| crystal | symmetry | system | method | r2SCAN rms vibrational amplitude of Al per Cartesian direction at 298 K [Å] |
|---|---|---|---|---|
| ThPtAl$_{6}$ | P4/mmm | element: Al | r2SCAN, harmonic | 0.085 |